Simulation summary

With r2SCAN, we obtain for TiAuAl$_2$ (P4/mmm, #123) a resistivity times mean free path, ρλ (in the basal plane) of 14.35 10⁻¹⁶ Ω m² and a resistivity times mean free path, ρλ (along c) of 10.49 10⁻¹⁶ Ω m².
With PBEsol, we obtain for CaLa$_2$Zn (P4/mmm, #123) a resistivity times mean free path, ρλ (in the basal plane) of 21.33 10⁻¹⁶ Ω m², a resistivity times mean free path, ρλ (along c) of 16.49 10⁻¹⁶ Ω m², a Poisson's ratio (Hill average) of 0.252, a longitudinal speed of sound in a polycrystal of 3.117 km/s, a transverse speed of sound in a polycrystal of 1.795 km/s and an elastic Debye temperature of 188.1 K.
Calculations on LaZr2Zn (P4/mmm) with r2SCAN yield a resistivity times mean free path, ρλ (in the basal plane) of 15.61 10⁻¹⁶ Ω m² and a resistivity times mean free path, ρλ (along c) of 26.68 10⁻¹⁶ Ω m².
Calculations on ScHfIr$_2$ (P4/mmm, #123) with r2SCAN yield a resistivity times mean free path, ρλ (in the basal plane) of 26.59 10⁻¹⁶ Ω m² and a resistivity times mean free path, ρλ (along c) of 6.311 10⁻¹⁶ Ω m².
With PBEsol, we obtain for CdAu2Zn (P4/mmm) a resistivity times mean free path, ρλ (in the basal plane) of 8.750 10⁻¹⁶ Ω m² and a resistivity times mean free path, ρλ (along c) of 9.032 10⁻¹⁶ Ω m².
With PBEsol, we obtain for Nb$_2$GaP (R$\bar{3}$m, #166) (in the Zr$_2$GaP lattice) a resistivity times mean free path, ρλ (in the basal plane) of 11.95 10⁻¹⁶ Ω m² and a resistivity times mean free path, ρλ (along c) of 11.35 10⁻¹⁶ Ω m².
Calculations on BaPtSb (P-6m2) with r2SCAN yield a resistivity times mean free path, ρλ (in the basal plane) of 13.44 10⁻¹⁶ Ω m² and a resistivity times mean free path, ρλ (along c) of 66.30 10⁻¹⁶ Ω m².
Calculations on CaNi$_3$Zn$_2$ (P6/mmm, #191) (in the CaNi$_3$Al$_2$ lattice) with r2SCAN yield a resistivity times mean free path, ρλ (in the basal plane) of 20.50 10⁻¹⁶ Ω m² and a resistivity times mean free path, ρλ (along c) of 6.867 10⁻¹⁶ Ω m².
Calculations on TaW2Ti2 (I4/mmm) with PBEsol yield a resistivity times mean free path, ρλ (in the basal plane) of 5.323 10⁻¹⁶ Ω m², a resistivity times mean free path, ρλ (along c) of 11.70 10⁻¹⁶ Ω m², a Poisson's ratio (Hill average) of 0.379, a longitudinal speed of sound in a polycrystal of 4.378 km/s, a transverse speed of sound in a polycrystal of 1.935 km/s and an elastic Debye temperature of 256.7 K.
Calculations on Sr2RuRhSi2 (P-4m2) with PBEsol yield a resistivity times mean free path, ρλ (in the basal plane) of 21.01 10⁻¹⁶ Ω m², a resistivity times mean free path, ρλ (along c) of 17.82 10⁻¹⁶ Ω m², a Poisson's ratio (Hill average) of 0.164, a longitudinal speed of sound in a polycrystal of 3.857 km/s, a transverse speed of sound in a polycrystal of 2.445 km/s and an elastic Debye temperature of 283.7 K.
Calculations on Pt2LiB (P-3m1) with PBEsol yield a resistivity times mean free path, ρλ (in the basal plane) of 13.75 10⁻¹⁶ Ω m² and a resistivity times mean free path, ρλ (along c) of 27.45 10⁻¹⁶ Ω m².
Calculations on Mg$_2$Sc$_2$Zr (I4/mmm, #139) with PBEsol yield a resistivity times mean free path, ρλ (in the basal plane) of 12.38 10⁻¹⁶ Ω m², a resistivity times mean free path, ρλ (along c) of 27.66 10⁻¹⁶ Ω m², a Poisson's ratio (Hill average) of 0.243, a longitudinal speed of sound in a polycrystal of 5.476 km/s, a transverse speed of sound in a polycrystal of 3.191 km/s and an elastic Debye temperature of 371.9 K.